the SeF⁺ + H + 2e⁻ channel in electron ionization of gaseous SeHF was studied in ωB97M-V//ωB97X-D3(BJ) (remark: not checked against measurements), where its thermochemical threshold E_th(0 K) equals 12.82 eV.
Within HSE06, O-vacancy defect near the interface of an amorphous Al2O3 film on amorphous InGaZnO4 (layer: amorphous Al2O3, distance from interface 2: 4.2 Å, bonded atoms: 3 Al) (remark: one site in one model) is found to have a net spin magnetic moment in charge state +2 of 0.00 μ_B and a d(Al–Al), shortest across the vacancy in the +2 charge state of 3.21 Å.
CF2 adsorbate on a clean GaAs(110) substrate (molecularly adsorbed at 0.74 per nm²) was studied in r2SCAN+rVV10 (remark: a bond of the surface opens), where its energy cost of deforming the surface to its adsorbed geometry equals 1.29 eV, its distortion energy of the adsorbate, E_dist,ads equals 0.21 eV, its interaction energy of the deformed adsorbate and surface equals -2.81 eV, its nonlocal correlation contribution to the adsorption energy (dispersion) equals -0.16 eV, its zero-point vibrational energy difference upon adsorption equals 0.08 eV and its harmonic wavenumber of the highest-frequency adsorbate mode equals 1059 cm-1.
Magnesium-site sodium in MgO (charge state -1) was studied in HSE06, where its on-site IFC of Na (isotropic) equals 9.7 eV/Å².
Within r2SCAN, ZrO2:(Ba,Nb) in the polar Pca2₁ phase, on 3.12% and 6.25% of cation sites respectively (unstressed, disorder represented by a single Zr29Nb2BaO64 quasirandom cell) (remark: not checked against measurements) is found to have a unit-cell dimension a of 5.307 Å, a b-axis lattice parameter of 5.089 Å and a c of 5.118 Å.
gaseous Mo(OMe)5 was studied in PBE0-D3(BJ), where its shortest centre–ligand Mo–O bond length equals 1.850 Å, its upper end of the range of central Mo to ligand O distances equals 1.929 Å, its IAO atomic charge at the Mo center equals 1.76 e and its Bader partial charge on the Mo centre equals 2.60 e.
Within BEEF-vdW on rescaled rev-vdW-DF2 geometries, N substituting for one Al atom at a depth of 2.7 Å in Al-terminated γ-TiAl(110) (4-atom cell indexing, off-site relaxation of N) (remark: the same calculation in rev-vdW-DF2 missed its lab check on pure metals; metastable, as a structure with a displaced host atom lies lower) is found to have a substitutional impurity formation energy (μ_N set by gaseous NH3 minus 3/2 H2, μ_Al by bulk solid Al) of 0.95 eV and an energy change on moving the impurity to this site from an equivalent site 5.5 Å below the surface of -0.14 eV.
Within ωB97M-V/SMD//B3LYP-D4, the first intermediate in the cleavage of the Y–O bond of the Y2O3 cluster model Y(OH)F(H2O)-OY(OH)2(H2O) by HF in aqueous solution (3 further explicit waters, etchant at 1 mol/L, a path on which the metal first binds the new group; at this point: with the bond whole and a new group other than water on the metal) is found to have an Y-O Wiberg bond order (bond to the leaving group) of 0.48, a central Y atomic charge (IAO) of 1.50 e and an IAO-derived partial atomic charge on the O being displaced of -0.84 e.